{"compound": "KSrCuH4", "space_group": "#11", "method": "r2SCAN meta-GGA", "formation energy from the elements [eV atom⁻¹]": -0.42}
{"compound": "In3Ga4Ge2", "space_group": "#189", "method": "r2SCAN meta-GGA", "formation energy from the elements [eV atom⁻¹]": 0.13}
{"compound": "Sm2AlGe6", "space_group": "C2/m", "method": "r2SCAN meta-GGA", "formation energy from the elements [eV atom⁻¹]": -0.48}
{"compound": "CsAcTe4", "space_group": "#125", "method": "r2SCAN+rVV10", "formation energy from the elements [eV atom⁻¹]": -1.22}
{"compound": "Rb2LiGaSb2", "space_group": "#72", "method": "r2SCAN+rVV10", "formation energy from the elements [eV atom⁻¹]": -0.60}
{"compound": "NiBO3", "space_group": "#167", "method": "r2SCAN+U", "formation energy from the elements [eV atom⁻¹]": -1.76}
{"compound": "Ti3TaSn2", "space_group": "#164", "method": "r2SCAN meta-GGA", "formation energy from the elements [eV atom⁻¹]": -0.32}
{"compound": "TiRhIrZn", "space_group": "#216", "method": "r2SCAN meta-GGA", "formation energy from the elements [eV atom⁻¹]": -0.83}
{"compound": "MgIr2B2", "space_group": "#70", "method": "r2SCAN meta-GGA", "formation energy from the elements [eV atom⁻¹]": -0.49}
{"compound": "K6IBr5", "space_group": "C2/m", "method": "r2SCAN+rVV10", "formation energy from the elements [eV atom⁻¹]": -1.93}
{"compound": "Ca3PdPt2", "space_group": "#65", "method": "r2SCAN meta-GGA", "formation energy from the elements [eV atom⁻¹]": -0.85}
{"compound": "Ti4In5Al2", "space_group": "#10", "method": "r2SCAN meta-GGA", "formation energy from the elements [eV atom⁻¹]": -0.27}
{"compound": "ordered ZnIn0.5Ga0.5", "space_group": "#63", "method": "r2SCAN meta-GGA", "formation energy from the elements [eV atom⁻¹]": 0.09}
{"compound": "BaIrGe", "space_group": "P213", "method": "r2SCAN meta-GGA", "formation energy from the elements [eV atom⁻¹]": -0.66}
{"compound": "Ru2GaSn", "space_group": "P4/mmm", "method": "r2SCAN meta-GGA", "formation energy from the elements [eV atom⁻¹]": -0.19}
{"compound": "MgGeBr4", "space_group": "C2/m", "method": "r2SCAN+rVV10", "formation energy from the elements [eV atom⁻¹]": -1.12}